{"formula": "wet-etch step in which aqueous HCl breaks the Si-H bond of Si(OSiH3)3-H (cluster model for native oxide on silicon)", "case": "3 more waters included explicitly, 1 mol dm⁻³ etchant with its components already associated, proceeds directly with no adduct", "xc": "ωB97M-V/C-PCM//B3LYP-D4", "remark": "this method missed its lab check; the change with temperature is unreliable", "log10 k (Eyring, per bond, k in s⁻¹, 80 °C, 1 M preassociated etchant)": -8.7}
{"formula": "Si at the Cu(111)/α-quartz SiO2(0001) coincidence interface with O-terminated SiO2", "case": "one impurity atom per 0.66 nm², near-coincidence match of 4:1 surface cells, in-plane rotation 0°, misfit accommodated by straining SiO2 2.8% and 2.8%", "xc": "RPBE", "remark": "the same calculation in r2SCAN missed its lab check; an idealized interface, with no sites tried inside the SiO2; the conductor would break within itself first; the bare oxygen-rich face may have a lower form", "Δ(2γ_int) per solute atom in the Rice-Wang model, solute on the Cu fracture surface (negative = embrittling) [eV]": 1.35}
{"formula": "niobium metal", "sg": "Im-3m", "case": "O hopping between interstitial positions", "xc": "r²SCAN + harmonic transition-state theory", "remark": "this method missed its lab check on diffusivities", "base-10 logarithm of the diffusivity D (m²/s) at 100 °C": -22.0, "base-10 logarithm of the diffusivity D (m²/s) at 400 °C": -15.2, "base-10 logarithm of the diffusivity D (m²/s) at 800 °C": -12.1, "apparent activation energy of the diffusion coefficient at 400 °C [eV]": 1.13, "common logarithm of the diffusion frequency factor D₀ in m²/s at 400 °C": -6.8}
{"formula": "P21/m AuAl(010) with one adsorbed Cl atom per cell", "case": "160 Å² surface cell, cell with β = 92°", "xc": "PBEsol with spin–orbit coupling + Boltzmann transport", "remark": "the same calculation in r2SCAN missed its lab check on pure metals; a wider cell would probably scatter more", "1 − p, with p the Fuchs specularity parameter (0 for specular reflection)": 0.286, "⟨Δρ·d⟩ per surface, average over current directions, thick film [μΩ cm nm]": 6.00, "excess resistivity × film thickness per surface, thick-film limit, for current flow along [100] [μΩ cm nm]": 8.16, "added resistivity times thickness per surface of a thick film (current perpendicular to [100]) [μΩ cm nm]": 3.83, "σd (diffuse scattering, per defect) [Å²]": 10.1, "Δ(ρt)/nd with nd in nm⁻² (clean surface as reference) [μΩ cm nm]": 2.11}
{"formula": "carborundum", "sg": "F-43m", "case": "coherent twin boundary with (111) as the twin plane, twinned by rotation, not reflection, boundary recurring every 35 Å", "xc": "HSE06 on r²SCAN geometries", "remark": "not checked against measurements; a shift away from the gap comes only from the repetition; not converged with the faults' spacing", "calculated band gap reduction [eV]": -0.050, "valence band maximum relative to that of the perfect crystal [eV]": 0.019, "E_CBM − E_CBM(perfect crystal) [eV]": 0.069}
{"formula": "Ti-site-substituted SrTiO3 in the perovskite structure (1 Sn per 8 f.u.)", "case": "stress-free, space group R3, pseudocubic axes a ≤ b ≤ c", "xc": "r²SCAN+rVV10", "remark": "not checked against measurements; the cell is polar, so this may be a frozen ferroelectric's response; omits the quantum motion that keeps real SrTiO3 non-polar; includes local shifts around the defects", "P_ionic from formal oxidation states [μC/cm²]": 10.9}
{"formula": "HfO2 (amorphous, 6.7 surface F per nm²)", "case": "reaction F* + RuO4 → RuO4F* (bound by one of its O in the place of that F), 1.19 nm² slab cell, gas phase at 10 Pa", "xc": "transition-state theory on HSE06-D3(BJ)//r²SCAN+rVV10", "remark": "r2SCAN+rVV10 missed its lab check on sticking probabilities; one patch of a glass that a learned potential made; the slab has a lower form", "activation energy for reaction out of the adsorbed state from the Arrhenius equation at 250 °C [eV]": 1.68, "log10 of the forward rate constant from the adsorbed state (s⁻¹) at 250 °C": -4.4, "decadic logarithm of the reverse reaction rate constant, k in s⁻¹, at 250 °C": 9.6, "log10 of the forward rate per site in s⁻¹ at 250 °C, ignoring the reverse reaction": -8.4}
{"formula": "Ti-adsorbed fcc Ir(100), 1 Ti atom per simulation cell", "case": "in-plane cell area 118 Å²", "xc": "DFT-r2SCAN", "mean Ir–Ti bond distance across the interface between added atoms and substrate [Å]": 2.67}